Computed values

Si (Fd-3m) with Cd on 3.12% of the Si sites (1.5×10²¹ cm⁻³), periodic array of neutral dopants, at the undoped r2SCAN lattice, no spin-orbit coupling by LAK on r²SCAN geometries (remark: not checked against measurements; its carriers are neither clearly free nor bound) -> doping-induced conduction band edge shift (aligned at the host cores) 0.167 eV, fraction of spectral weight preserved at the conduction band edge 94 %, Cd character of the CBM 3.1 %
Mg on Hf's site near the interface of monoclinic HfO2(001) on amorphous SiO2, depth 1.2 Å into m-HfO$_{2}$ measured from interface 2, 7 O neighbours by HSE06 (remark: one site in one model; involves a charge at which the stack's own anions bond to each other; this method missed its lab check) -> trap energy E$_{T}$ − E$_{V}$ for the 0/-1 transition, with respect to the a-SiO$_{2}$ valence band 2.34 eV, trap depth below the conduction band of amorphous SiO$_{2}$, 0/-1 transition 5.13 eV
amorphous In-Ga-Zn oxide (In:Ga:Zn = 1:1:4), O atom (bonded to 1 Ga and 2 Zn; 3.26 Å from the defect) at interstitial H (charge -1; as a hydroxyl; nearest metals Ga at 2.5 Å, Zn at 2.6 Å, Zn at 2.6 Å, Zn at 2.9 Å and Ga at 2.9 Å) by r²SCAN (remark: not checked against measurements; a learned potential made the glass; it may ionize in a larger cell; metals trap two of the electrons, and in HSE06 such forms are almost never as stable as charge +1; without the cell's charged background, about 0.2 eV higher per unit of positive charge; with the core hole its sign may differ) -> initial-state O 1s core-level binding energy shift relative to the O average in the defect-free film -0.25 eV, O 1s binding energy shift without final-state effects, relative to the same atom in the absence of the defect -0.01 eV
amorphous InGaZnO_x (In/Ga/Zn molar ratio 2/1/1), Ga atom (neighbours O at 1.84, 1.92, 1.92 and 2.13 Å; H at 1.70 Å; nearest metal Zn at 3.08 Å; 1.69 Å from the defect) at an O vacancy holding one H (charge 0; as H on metal; the missing O was bonded to 1 In, 1 Ga and 1 Zn; nearest metals Ga at 1.7 Å, Zn at 1.9 Å, In at 2.5 Å, In at 3.7 Å and In at 3.9 Å) by LAK on r²SCAN geometries (remark: not checked against measurements; a learned potential made the glass; it may ionize in a larger cell; the isotropic part lacks core polarization; this form is never the stable one in HSE06) -> A$_{iso}$(⁶⁹Ga) 250 MHz, ⁶⁹Ga principal hyperfine coupling (smallest in magnitude) 238 MHz, principal value of A(⁶⁹Ga) with the second-largest magnitude 238 MHz, ⁶⁹Ga HFC tensor principal value of greatest magnitude 275 MHz
rutile O$_{2}$Sn, defect pair of Zn substituting for Sn and Sb substituting for Sn, charge 0, spin 1/2, about Cs symmetry, nucleus: O with 2 Sn at 2.13 to 2.16 Å and 1 Zn at 2.27 Å, with the most spin by r²SCAN on HSE06 geometries -> nuclear quadrupole coupling constant of ¹⁷O -11.2 MHz, Voronoi spin population of the atom 0.787 electrons
gas-phase dissociative ionization e⁻ + HfF2(NMe2)2 → HfF2(NMe2) + NMe2⁺ (rearranged) + 2 e⁻ by B2GP-PLYP-D3(BJ)//ωB97X-D3(BJ) (remark: not checked against measurements) -> thermochemical onset at 0 K 9.83 eV
supported Ni_6 cluster on bare GaN(10-10), lowest-energy isomer identified, without surface reaction by r²SCAN+rVV10 (remark: this method missed its lab check; the flat form isn't level) -> energy required to break up into separate 4- and 2-atom clusters on the surface 1.24 eV
gas-phase dissociative electron attachment e⁻ + BCl2(OSiMe3) → BCl2⁻ + OSiMe3 by CCSD(T)//ωB97X-D3(BJ) (remark: not checked against measurements) -> thermochemical onset at 0 K 5.13 eV